First-principles data

Task: estimate the r²SCAN on r²SCAN+rVV10 geometries result for a surface Zn atom (bonded to 3 O, and to Cl of the adsorbate; 1.3 Å below the adsorbate-free surface's top heavy atom; one of 2 alike) beside reacted AlCl3 (split into AlCl2 (on O and Zn) and Cl (on Zn)) on hydroxylated (0001) surface of wurtzite ZnO with 5.6 bridging OH groups per nm² (areal coverage of 0.92 per square nanometer) (remark: the slab has an unscreened polarization field; other products may be lower).
Answer: Bader atomic charge q(Zn) in the electronic ground state 1.25 e, net Bader charge of the core-ionized zinc atom, core-hole charge included 1.82 e and spread of initial-state Zn 2p3/2 binding-energy shifts over like sites (maximum minus minimum) 0.20 eV